DFT results

Task: estimate the DFT (PBEsol) result for Mo4AlRuN2 (P-6m2) (2 + 2 superlattice).
Answer: average DOS within approximately ±0.4 eV of the Fermi level 0.668 states/eV per atom